Simulation summary

* Re<sub>4</sub>NiOs<sub>5</sub> (Amm2): DFT (r2SCAN) atomic volume 13.9 Å³ per atom